Calculated properties

PBE run on Fe2CoPd (P4/mmm) finished: elastic constant C11 = 265.6 GPa, elastic constant C12 = 86.21 GPa, elastic constant C13 = 145.4 GPa, elastic constant C33 = 231.9 GPa, elastic constant C44 = 92.04 GPa
PBE run on trigonal indium aluminum antimonide InAlSb2 (P3m1), (11-20)-oriented surface, 9.1 Å film finished: conduction band minimum below the vacuum level = 3.85 eV
PBE run on tetragonal yttrium lutetium vanadium oxide YLuV2O8 (I-4m2), (100)-oriented surface, 3.6 Å film finished: mean nearest-neighbour distance = 1.812 Å, slab thickness between the outermost nuclei = 2.541 Å, minimum distance between any two atoms = 1.704 Å
PBEsol run on aluminum sulfide AlS, cadmium dopant on an aluminum site in a sheet, 1 in 18 (remark: doubtful) finished: conduction band minimum below the vacuum level = 5.69 eV
PBE run on orthorhombic tungsten molybdenum oxide WMoO6 (Amm2), sheet, 2 layers (remark: doubtful) finished: work function Φ = 8.01 eV
PBE run on orthorhombic Ga3AsSb2 (Imm2), neutral antisite arsenic on the gallium sublattice (next to 2 As and 2 Sb), 30-atom cell finished: computed widest gap in the density of states around EF = 0.249 eV, computed highest occupied to lowest unoccupied eigenvalue gap = 0.249 eV
PBE+D3(BJ) run on trigonal SnSTe (P3m1), chlorine dopant on a sulfur site (site 1 of 2), 1 in 8 finished: a = 3.897 Å, cell length c = 12.28 Å, ⟨dNN⟩ (dopant site, 3-fold coordination) = 2.826 Å, relative variation of the volume per atom = 1.604 %
PBEsol run on trigonal hafnium titanium tin oxide HfTiSn2O8 (P3m1) finished: volume per atom = 28.0 Å³ per atom